Simulation summary

Within DFT-PBEsol, the (10-10) surface of wurtzite GaP (space group P63mc) (13.2 Å film) (remark: doubtful: it includes the strain energy of another functional's geometry) is found to have a surface energy σ of 0.8 J/m². Experiment gives GaP (F-43m) a surface energy of 0.94 J/m² ((110) face, fracture energy, fracture experiments). A (100) slab of As₂EuRh₂ (space group I4/mmm) (4.0 Å thick layer) was studied in DFT (LDA) (remark: doubtful: it includes the strain energy of another functional's geometry), where its surface energy σ equals 1.3 J/m². Within r²SCAN+D4, a (112̄0) slab of Ga₂NP (space group P3m1) (7.0 Å thick layer) is found to have a surface energy σ of 0.6 J/m². Within DFT-PBE, a (010) slab of 2-MnP₄ (space group P1̄) (21.7 Å thick layer) (remark: doubtful) is found to have a surface energy σ of 0.9 J/m². A (010) slab of AlAs₃Ga₂ (space group Imm2) (12.2 Å thick layer) was studied in revTPSS (remark: doubtful: it includes the strain energy of another functional's geometry), where its surface energy σ equals 0.6 J/m². A (010) slab of ordered Hf₀.₅Ti₀.₅O₂ (space group Pc) (5.3 Å thick layer) was studied in DFT-PBEsol, where its surface energy σ equals 0.7 J/m². The (110) surface of KHS (space group P21/m) (9.5 Å film) was studied in DFT-PBEsol, where its surface energy σ equals 0.1 J/m². The (0001) surface of PaPt3 (space group P63/mmc) (7.5 Å film) was studied in DFT (LDA) (remark: doubtful: it includes the strain energy of another functional's geometry), where its surface energy σ equals 1.7 J/m². A (101̄0) slab of 2H-CuGaO₂ (space group P6₃/mmc) (7.6 Å thick layer) was studied in DFT (LDA), where its surface energy σ equals 1.0 J/m². A (112̄0) slab of C₂Na₂Pd (space group P3̄m1) (4.5 Å thick layer) was studied in DFT-PBEsol, where its surface energy σ equals 0.4 J/m². A (110) slab of In₂O₃ (space group C2/m) (12.7 Å thick layer) was studied in LAK (remark: doubtful: it includes the strain energy of another functional's geometry), where its surface energy σ equals 1.5 J/m². A (111) slab of B₆La (space group Pm3̄m) (11.9 Å thick layer) was studied in DFT-PBEsol, where its surface energy σ equals 1.8 J/m².